PBE+D3(BJ) run on cubic AuLiGa (space group F4̄3m), (110) face, film thickness 6.4 Å (remark: doubtful) finished: density of states N(E) averaged over approximately EF ± 0.2 eV = 0.357 states/eV per atom
DFT (PBEsol) run on GaAlNAs (space group P3m1) finished: density of states N(E) averaged over approximately EF ± 0.2 eV = 0.144 states/eV per atom
DFT (PBEsol) run on monoclinic CoFe (space group P2₁/m) finished: density of states N(E) averaged over approximately EF ± 0.2 eV = 0.902 states/eV per atom, average vF = 3.276 10⁵ m/s, spin polarisation of the electronic states near the Fermi level = -62.59 %, largest local spin magnetic moment μ_spin = 2.552 μB; vs expt.: CoFe (Pm-3m): ordered moment = 2.9 μB (for Fe, ordered alloy, neutron diffraction and magnetometer)
DFT (PBE) run on orthorhombic NiCu₃ (space group Pmmm), (110) face, film thickness 4.1 Å (remark: doubtful) finished: density of states N(E) averaged over approximately EF ± 0.2 eV = 0.736 states/eV per atom
rev-vdW-DF2 run on tetragonal CuSnO₂ (space group P4mm) (remark: doubtful) finished: density of states N(E) averaged over approximately EF ± 0.2 eV = 0.362 states/eV per atom
r²SCAN+rVV10 run on Pt2GeSi (space group P21/m), (010) surface, 7.3 Å film finished: density of states N(E) averaged over approximately EF ± 0.2 eV = 0.352 states/eV per atom
PW91 run on hexagonal WP (space group P6̄m2), (112̄0) face, film thickness 9.6 Å finished: density of states N(E) averaged over approximately EF ± 0.2 eV = 0.720 states/eV per atom
DFT (PBE) run on Nb2C (space group P-3m1), (10-10) surface, 10.9 Å film finished: density of states N(E) averaged over approximately EF ± 0.2 eV = 0.695 states/eV per atom
DFT (PBE) run on W (space group Im-3m), (111) surface, 10.9 Å film finished: density of states N(E) averaged over approximately EF ± 0.2 eV = 0.468 states/eV per atom
r²SCAN+rVV10 run on orthorhombic Fe₃CoPdNi (space group Amm2) finished: density of states N(E) averaged over approximately EF ± 0.2 eV = 0.857 states/eV per atom, spin polarisation of the electronic states near the Fermi level = -68.34 %, largest local spin magnetic moment μ_spin = 3.134 μB
DFT (r2SCAN) run on monoclinic Co₃Ni₂Si₁₀ (space group C2/m), (100) face, film thickness 10.8 Å finished: density of states N(E) averaged over approximately EF ± 0.2 eV = 0.347 states/eV per atom
DFT (PBE) run on ScCo2Si2 (space group I4/mmm), (100) surface, 7.5 Å film finished: density of states N(E) averaged over approximately EF ± 0.2 eV = 0.676 states/eV per atom
DFT (PBE) run on hexagonal Mn₃Sn (space group P6₃/mmc), (0001) face, film thickness 8.5 Å finished: density of states N(E) averaged over approximately EF ± 0.2 eV = 1.010 states/eV per atom, spin polarisation of the electronic states near the Fermi level = -5.46 %, largest local spin magnetic moment μ_spin = 2.974 μB
DFT (PBEsol) run on trigonal AgCuAl₃ (space group P3m1), (112̄0) face, film thickness 4.2 Å finished: density of states N(E) averaged over approximately EF ± 0.2 eV = 0.372 states/eV per atom
DFT-LDA run on MnNiSe2 (space group R3m) finished: density of states N(E) averaged over approximately EF ± 0.2 eV = 0.505 states/eV per atom, average vF = 3.581 10⁵ m/s, spin polarisation of the electronic states near the Fermi level = 52.33 %, largest local spin magnetic moment μ_spin = 3.595 μB
LDA (VWN) run on 2H-TaS₂, two-dimensional (2D) nanosheet, 1L finished: density of states N(E) averaged over approximately EF ± 0.2 eV = 0.754 states/eV per atom
DFT (r2SCAN) run on monoclinic ZrTa₄C₅ (space group C2/m), (100) face, film thickness 9.1 Å finished: density of states N(E) averaged over approximately EF ± 0.2 eV = 0.376 states/eV per atom
DFT (PBEsol) run on Nb2V2CN3 (space group Imm2), (100) surface, 5.7 Å film finished: density of states N(E) averaged over approximately EF ± 0.2 eV = 0.722 states/eV per atom
DFT (PBE) run on orthorhombic PtSn₄ (space group Ccce) finished: density of states N(E) averaged over approximately EF ± 0.2 eV = 0.339 states/eV per atom
DFT (PBE) run on Ti, (0001) surface slab, approximately 9 Å thick, with Ta on the outermost Ti sites finished: density of states N(E) averaged over approximately EF ± 0.2 eV = 1.744 states/eV per atom
WC run on NiAs-type CrSb, (101̄0) face, film thickness 6.8 Å finished: density of states N(E) averaged over approximately EF ± 0.2 eV = 0.477 states/eV per atom, spin polarisation of the electronic states near the Fermi level = 61.28 %, largest local spin magnetic moment μ_spin = 3.309 μB
DFT-LDA run on HfZrZn, (110) surface slab, approximately 9 Å thick, with Ag on the outermost Zn sites finished: density of states N(E) averaged over approximately EF ± 0.2 eV = 1.081 states/eV per atom
DFT (PBEsol) run on WCoAl (space group P3112) finished: density of states N(E) averaged over approximately EF ± 0.2 eV = 0.720 states/eV per atom
vdW-DF-cx run on hexagonal LiHg₃ (space group P6₃/mmc), (0001) face, film thickness 9.6 Å (remark: doubtful) finished: density of states N(E) averaged over approximately EF ± 0.2 eV = 0.400 states/eV per atom